## alpha-Al2O3 (space group R-3c), Ir on Al's site, charge +2, spin 1, about C1 symmetry, nucleus: O with 3 Al at 1.88 to 2.04 Å and 1 Ir at 1.95 Å, 1.95 Å from the atom with the most spin
HSE06 results
principal component of A(¹⁷O) with the smallest absolute value: 2.64 MHz
¹⁷O HFC principal value Aii (second largest in magnitude): 4.06 MHz
¹⁷O HFC principal value Aii (greatest in magnitude): -18.9 MHz
core spin-polarisation contribution to A_iso(¹⁷O): 5.18 MHz

## polar orthorhombic hafnium oxide (space group Pca21), Mg atom occupying a Hf lattice site complexed with a Si atom occupying a Hf lattice site, charge -1, spin 1/2, about C1 symmetry, nucleus: O with 1 Si at 1.75 Å and 1 Hf at 2.44 Å, with the most spin
HSE06 results
remark: this charge is never the stable one; the electron may be partly the host's own
principal component of A(¹⁷O) with the smallest absolute value: 65.0 MHz
¹⁷O HFC principal value Aii (second largest in magnitude): 65.7 MHz
¹⁷O HFC principal value Aii (greatest in magnitude): -281 MHz
core spin-polarisation contribution to A_iso(¹⁷O): 98.9 MHz